Simulation summary

monoclinic Au-Ag-Zn compound Au3Ag2Zn2 [#12]; HSE06; density of states within about 0.2 eV of the Fermi energy 0.226 states/eV per atom
orthorhombic Ir-Ni-Cu-Al compound Ir2NiCu2Al5 [#38]; PBEsol; Debye temperature from elastic constants 339.8 K
Ti5MoZn4 [P4/mmm], neutral Ti vacancy (site 3 of 3), 40-atom cell; HSE06; density of states within about 0.4 eV of the Fermi energy 0.577 states/eV per atom
orthorhombic Sr2AgCu3Sb4 (strontium silver copper antimonide) [#21]; PBEsol; density of states within about 0.4 eV of the Fermi energy 0.309 states/eV per atom
ullmannite-type IrBiTe, (001) face, t_film = 16.3 Å; HSE06; theoretical energy gap 0.59 eV
trigonal Pd2Ge (palladium germanide) [#157], In-for-Ge substitution (site 1 of 2), 1-in-9 replacement; PBEsol; density of states within about 0.4 eV of the Fermi energy 0.274 states/eV per atom
tetragonal ordered PbSe0.5Te0.5 [#141]; PBEsol; energy at which optical absorption first reaches 10 per micrometre 1.150 eV; reflectance (589 nm) 69.45 %; refractive index at 589 nm 5.706; absorption index k at 589 nm 5.453; refractive index at 193 nm 1.427; absorption index k at 193 nm 1.616
Pt2CuAl3 [P4/mmm]; r²SCAN; volume per atom 13.9 Å³ per atom
tetragonal Ti-Pd-Al compound Ti2Pd9Al [#123], Si-for-Al substitution, 1-in-4 replacement; PET-OMAD-S (machine-learned potential); substitution energy 0.78 eV
trigonal FrAgSnCl6 (francium silver tin chloride) [#149]; PBEsol; formation energy -1.14 eV per atom
hexagonal ScRhAs (scandium rhodium arsenide) [#189], (10-10) face, t_film = 17.0 Å; HSE03; work function φ 3.52 eV
tetragonal CuIn4AlSe8 (copper indium aluminum selenide) [#111]; optB88-vdW; bulk modulus 33 GPa
ScPd4As2 [P42/mnm], (001) surface, 4.0 Å film; LDA; work function φ 4.91 eV
monoclinic Ge1 Se3 Sr1 [#12]; HSE06; average electron effective mass 0.24 m_0
tetragonal Co-Fe compound Co2Fe [#140], (101) face, t_film = 3.4 Å; PBEsol; density of states within about 0.2 eV of the Fermi energy 1.206 states/eV per atom; near-EF spin polarization -69.56 %; max. atomic spin moment ms 2.869 Bohr magnetons
Mg4IrPdIn2 [P-6m2], (11-20) surface, 6.9 Å film; HSE06; theoretical energy gap 0.00 eV
YZrGe (yttrium zirconium germanide), (100)-cut slab, film thickness ~8 Å, plane indexed on the ordered lattice, La replacing the outermost Y atoms; HSE06; work function φ 3.10 eV
orthorhombic ZrMo2VS8 (zirconium molybdenum vanadium sulfide) [#44]; r2SCAN+D3(BJ); a-axis lattice constant 3.268 Å; unit-cell parameter b 24.30 Å; unit cell dimension c 5.668 Å
Heusler NbCo2Al, Sc-for-Nb substitution, 1-in-8 replacement; SevenNet-0 (machine-learned potential); substitution energy -0.78 eV
orthorhombic ordered Sn0.5Si1.5GeC [#42], neutral Li at an interstitial site, 32-atom simulation cell; HSE06 (remark: doubtful: the cells may differ in a second way, such as a distortion that only some of them made, so their differences needn't come from the stated change); density of states within about 0.4 eV of the Fermi energy 0.194 states/eV per atom
tetragonal Sr-Co-Ga compound SrCo2Ga2 [#139]; r²SCAN; formation energy -0.14 eV per atom
monoclinic Sr2CaIn2As4 (strontium calcium indium arsenide) [#12], (110) face, t_film = 8.1 Å; HISS; theoretical smallest direct gap 0.770 eV
monoclinic ordered BeHg0.5Zn0.5Te1.25Se0.75 [#8]; PBEsol; hole eff. mass (directional harmonic avg.) 0.242 m_0; excess enthalpy over a mechanical mixture of P3m1 Be2HgZnTe4 and P3m1 Be2HgZnSe4 15.78 meV atom⁻¹
wurtzite InP [P63mc], Li substituting for In, 1 in 18; LDA (remark: doubtful: it includes the strain energy of another functional's geometry); substitution energy 1.30 eV